DFT results

With derived from r2SCAN and from diffusion Monte Carlo on cohesion (with LDA's fixed nodes), we obtain for MgBeTe2 (space group I-42d) a cohesive energy density (CED) from diffusion quantum Monte Carlo of 0.115 eV/Å³.
Calculations on Sc3AlO6 (space group R-3) with derived from r2SCAN and from diffusion Monte Carlo on cohesion (with LDA's fixed nodes) yield a cohesive energy density (CED) from diffusion quantum Monte Carlo of 0.629 eV/Å³.